Computed values

According to optB88-vdW, MnPt₂Sb (space group I4/mmm) has an average volume per atom of 17.3 A^3/atom.
At the r2SCAN+D3(BJ) level, lead disulfide (space group P4₂/nmc) (remark: doubtful: it relaxed to a cell whose proportions differ from the given one's by over 8%) shows an average volume per atom of 26.6 A^3/atom.